DFT results

Within r²SCAN, Ag₅Zn₄Ga₂ in C2/m is found to have a real part of the dielectric constant at a wavelength of 633 nm of -24 and an optical dielectric constant (imaginary part, 633 nm) of 20.

ScZrSnC in P6₃mc was studied in r²SCAN, where its theoretical electronic band gap equals 0.00 eV.

Within r²SCAN, Zr₂CoGa₈ in P4/mmm is found to have an EFG tensor eigenvalue Vzz for Zr of -1.41 ×10²¹ V/m², an EFG asymmetry parameter η at the Zr site of 0.00, an abs(CQ) for Zr of 5.99 MHz, a highest NQR transition frequency for Zr of 1.80 MHz, an EFG tensor eigenvalue Vzz for Co of 1.51 ×10²¹ V/m² and an EFG asymmetry parameter η at the Co site of 0.00.

Within r²SCAN, Ga₂Al₃O₈ in C2/m is found to have a V/N of 9.7 A^3/atom.

Within r2SCAN+rVV10 shifted to the HSE06 gap, Tl₂Ag₂NpSe₄ in C2/m is found to have a static refractive index n(0) of 2.98, a high-frequency dielectric constant ε∞ of 8.86, a RI at 589 nm of 3.61, a Δn (long-wavelength limit) of 0.152, a Δn(589 nm) of 0.242 and a direct optical absorption onset E_onset at 1 μm⁻¹ of 1.79 eV.

Within r²SCAN, Ba₂AcRhO₆ in C2/m is found to have an Ac 5f electron count per atom (filled states) of 0.6, a band center ε_5f − EF of occupied Ac states of -2.52 eV, an O 2p electron count per atom (filled states) of 4.9 and a band center ε_2p − EF of occupied O states of -2.61 eV.

Within r2SCAN+rVV10, Pa₂PuS₆ in C2/m is found to have a Pa spin moment magnitude (with SOC) of 0.39 Bohr magnetons, a Pu spin moment magnitude (with SOC) of 4.50 Bohr magnetons and a net spin magnetic moment including spin–orbit interaction of 5.67 μB per formula unit.

BeCl2 in I41/acd was studied in r²SCAN, where its electron effective mass m* equals 1.00 m_e.

Within r²SCAN, elpasolite Rb₂KCuF₆ is found to have a distance between the nearest copper and fluorine atoms of 1.89 Å, a distance between the nearest potassium and fluorine atoms of 2.49 Å and a distance between the nearest rubidium and fluorine atoms of 3.11 Å.

YCu₃Rh₄O₁₂ in Im3̄ was studied in r2SCAN+U, where its yttrium 4d density of states at the Fermi energy per eV per yttrium atom equals 0.020, its copper 3d density of states at the Fermi energy per eV per copper atom equals 0.013, its rhodium 4d density of states at the Fermi energy per eV per rhodium atom equals 0.43 and its oxygen 2p density of states at the Fermi energy per eV per oxygen atom equals 0.12.

Within r2SCAN+rVV10, C₁₈H₂₈CoN₁₄O₂S₂ in P1̄ is found to have a N 2p electron count per atom (filled states) of 3.1, an occupied N 2p band center relative to the valence band maximum of -5.17 eV, a H 1s electron count per atom (filled states) of 0.6, an occupied H 1s band center relative to the valence band maximum of -6.85 eV, a S 3p electron count per atom (filled states) of 4.4 and an occupied S 3p band center relative to the valence band maximum of -2.58 eV.

Within r2SCAN+U shifted to the HSE06 gap, BaMn(AsO₄)₂ in C2/m is found to have a static refractive index n(0) of 1.93, a high-frequency dielectric constant ε∞ of 3.71, a RI at 589 nm of 1.99, a Δn (long-wavelength limit) of 0.040, a Δn(589 nm) of 0.046 and an Abbe number of 20.

Within r²SCAN, FeNi2Pt6 in P42/mnm is found to have a DOS at EF with SOC of 0.63 per eV per atom and a cohesive energy Ec including the spin-orbit interaction of 5.15 eV atom⁻¹.

Sr₆TiO₈ in Fm3̄m was studied in r²SCAN, where its inverse volume compressibility equals 97.7 GPa.

Sc₅Mg₂Rh₂Ag in P4/mbm was studied in r²SCAN, where its interband contribution to ε2 at 0.5 eV equals 78, its interband contribution to ε2 at 0.75 eV equals 47, its interband contribution to ε2 at 1 eV equals 34, its interband contribution to ε2 at 1.25 eV equals 30, its interband contribution to ε2 at 1.5 eV equals 21 and its interband contribution to ε2 at 2 eV equals 14.

Within r²SCAN, Ca₂Ga in Pnma is found to have an EFG tensor eigenvalue Vzz for Ga of 7.35 ×10²¹ V/m², an EFG asymmetry parameter η at the Ga site of 0.56, an abs(CQ) for Ga of 30.4 MHz and a highest NQR transition frequency for Ga of 16.0 MHz.